DFT results

According to transition-state theory on optB88-vdW//r2SCAN+rVV10, a full inhibitor layer of aniline (bound by aniline → aniline*) on amorphous HfO2 bearing 6.7 fluorine atoms per square nanometer (1.19 nm² supercell, coverage of 3.3 molecules/nm²) (remark: r2SCAN+rVV10 missed its lab check on layers' densities and losses; one patch of a glass that a learned potential made; the slab has a lower form) has a log10 of the rate constant of molecular desorption in s⁻¹ (150 °C) of 5.7, a log10 of the rate constant of molecular desorption in s⁻¹ (250 °C) of 8.0, a log10 of the rate constant of molecular desorption in s⁻¹ (350 °C) of 9.5 and a log10 of the rate constant of molecular desorption in s⁻¹ (450 °C) of 10.6.
At the transition-state theory on rev-vdW-DF2//r2SCAN+rVV10 level, HfCl4 adsorbed on amorphous SiO2 bearing 4.1 fluorine atoms per square nanometer (simulation cell cross-section 1.45 nm²) (remark: not checked against measurements; one patch of a glass that a learned potential made; the slab has a lower form) shows a log10 of the rate constant of molecular desorption in s⁻¹ (150 °C) of 12.4.
At the transition-state theory on rev-vdW-DF2//r2SCAN+rVV10 level, bis(cyclopentadienyl)dimethylhafnium adsorbed on Si(100)-(2×1):H with one H per dimer atom (simulation cell cross-section 1.18 nm²) (remark: not checked against measurements) shows a log10 of the rate constant of molecular desorption in s⁻¹ (150 °C) of 12.6.
According to transition-state theory on r2SCAN+rVV10, bis(tert-butylimido)bis(dimethylamido)molybdenum adsorbed on a full inhibitor layer of pyridine (bound by pyridine → C5H4N* + ½ H2; 4.5 per nm²), less one molecule per cell, on bare TiN(100) surface (simulation cell cross-section 1.78 nm²) (remark: not checked against measurements; with estimated vibrations) has a log10 of the rate constant of molecular desorption in s⁻¹ (150 °C) of 12.3.
According to transition-state theory on ωB97M-V//r2SCAN+rVV10, (cyclopentadienyl)tris(dimethylamido)hafnium adsorbed on a full inhibitor layer of trichloro(propyl)silane (bound by Si(nPr)Cl3 + H* → SiC3H7Cl2* + HCl; 2.6 per nm²), less one molecule per cell, on NH2/NH-terminated amorphous Si3N4 (4.3 NH2/nm², 4.3 NH/nm²) (simulation cell cross-section 1.16 nm²) (remark: not checked against measurements; one patch of a glass that a learned potential made; the slab has a lower form; with estimated vibrations) has a log10 of the rate constant of molecular desorption in s⁻¹ (150 °C) of 10.6 and a log10 of the rate constant of molecular desorption in s⁻¹ (250 °C) of 12.2.
According to transition-state theory on rev-vdW-DF2//r2SCAN+rVV10, MoO2Cl2 adsorbed on a full inhibitor layer of methanesulfonic acid (bound by MeSO3H + OH* → CH3SO3* + H2O; 3.6 per nm²) on a-Al2O3 (7.2 OH/nm²) (simulation cell cross-section 1.11 nm²) (remark: not checked against measurements; one patch of a glass that a learned potential made; the slab has a lower form; with estimated vibrations) has a log10 of the rate constant of molecular desorption in s⁻¹ (250 °C) of 12.0.
At the transition-state theory on rev-vdW-DF2//r2SCAN+rVV10 level, tetrakis(dimethylamido)hafnium adsorbed on a full inhibitor layer of C6H6 (bound by C6H6 → C6H5* + ½ H2; 2.7 per nm²), less one molecule per cell, on clean W(110) surface (simulation cell cross-section 1.48 nm²) (remark: not checked against measurements; with estimated vibrations) shows a log10 of the rate constant of molecular desorption in s⁻¹ (150 °C) of 12.0.
At the transition-state theory on optB88-vdW//r2SCAN+rVV10 level, tetrakis(tert-butoxo)hafnium adsorbed on a full inhibitor layer of ethanol (bound by EtOH → C2H5O* + ½ H2; 5.7 per nm²) on clean Ru(0001) surface (simulation cell cross-section 1.57 nm²) (remark: not checked against measurements; with estimated vibrations) shows a log10 of the rate constant of molecular desorption in s⁻¹ (150 °C) of 8.5, a log10 of the rate constant of molecular desorption in s⁻¹ (250 °C) of 10.9 and a log10 of the rate constant of molecular desorption in s⁻¹ (350 °C) of 12.5.
At the transition-state theory on rev-vdW-DF2//r2SCAN+rVV10 level, bis(ethylcyclopentadienyl)ruthenium adsorbed on a full inhibitor layer of aniline (bound by aniline + OH* → C6H6N* + H2O; 4.2 per nm²) on Cu2O(100) with 5.6 bridging OH per nm² (a model of copper's native oxide) (1.43 nm² cell) (remark: not checked against measurements; with estimated vibrations) shows a log10 of the rate constant of molecular desorption in s⁻¹ (150 °C) of 12.3.
According to transition-state theory on optB88-vdW//r2SCAN+rVV10, H2 adsorbed on clean Pt(111) surface (simulation cell cross-section 1.07 nm²) (remark: not checked against measurements; its electronic state is in doubt) has a log10 of the rate constant of molecular desorption in s⁻¹ (150 °C) of 11.2, a log10 of the rate constant of molecular desorption in s⁻¹ (250 °C) of 11.2, a log10 of the rate constant of molecular desorption in s⁻¹ (350 °C) of 11.2 and a log10 of the rate constant of molecular desorption in s⁻¹ (450 °C) of 11.1.
At the transition-state theory on HSE06-D3(BJ)//r2SCAN+rVV10 level, MoO2Cl2 adsorbed on a full inhibitor layer of (dimethylamino)trimethylsilane (bound by SiMe3(NMe2) + H* → SiC3H9* + C2H7N; 2.7 per nm²) on amorphous WO3, OH coverage 4.1 nm⁻² (native WOx model) (simulation cell cross-section 1.46 nm²) (remark: not checked against measurements; one patch of a glass that a learned potential made; with estimated vibrations) shows a log10 of the rate constant of molecular desorption in s⁻¹ (250 °C) of 12.4.
According to transition-state theory on r2SCAN+rVV10, tetrakis(ethylmethylamido)hafnium adsorbed on a full inhibitor layer of 3-hexyne (bound by hexyne → C6H9* + ½ H2; 2.7 per nm²) on clean Cu(111) surface (simulation cell cross-section 1.48 nm²) (remark: not checked against measurements; with estimated vibrations) has a log10 of the rate constant of molecular desorption in s⁻¹ (150 °C) of 12.1.
According to transition-state theory on optB88-vdW//r2SCAN+rVV10, tricarbonyl(cycloheptatriene)molybdenum adsorbed on a full inhibitor layer of ethanol (bound by EtOH → C2H5O* + ½ H2; 5.9 per nm²) on clean Mo(110) surface (simulation cell cross-section 1.54 nm²) (remark: not checked against measurements; it binds more strongly between the inhibitors; with estimated vibrations) has a log10 of the rate constant of molecular desorption in s⁻¹ (150 °C) of 10.3, a log10 of the rate constant of molecular desorption in s⁻¹ (250 °C) of 11.8 and a log10 of the rate constant of molecular desorption in s⁻¹ (350 °C) of 12.8.
According to transition-state theory on rev-vdW-DF2//r2SCAN+rVV10, GeH4 adsorbed on Cl/Si0.5Ge0.5(100)-(2×1) (two Cl per dimer, one on each atom) (simulation cell cross-section 1.22 nm²) (remark: not checked against measurements; one random arrangement of the alloy) has a log10 of the rate constant of molecular desorption in s⁻¹ (350 °C) of 13.1 and a log10 of the rate constant of molecular desorption in s⁻¹ (450 °C) of 13.1.
At the transition-state theory on ωB97M-V//r2SCAN+rVV10 level, bis(ethylcyclopentadienyl)ruthenium adsorbed on a full inhibitor layer of ethanol (bound by EtOH + OH* → C2H5O* + H2O; 4.7 per nm²) on a-Ta2O5 (4.7 OH/nm²) (simulation cell cross-section 1.27 nm²) (remark: not checked against measurements; one patch of a glass that a learned potential made; the slab has a lower form; with estimated vibrations) shows a log10 of the rate constant of molecular desorption in s⁻¹ (150 °C) of 10.8 and a log10 of the rate constant of molecular desorption in s⁻¹ (250 °C) of 12.2.
According to transition-state theory on rev-vdW-DF2//r2SCAN+rVV10, 3-hexyne adsorbed on amorphous MoO3 with 4.1 OH per nm² (a model of molybdenum's native oxide) (1.46 nm² cell) (remark: not checked against measurements; one patch of a glass that a learned potential made) has a log10 of the rate constant of molecular desorption in s⁻¹ (150 °C) of 12.1.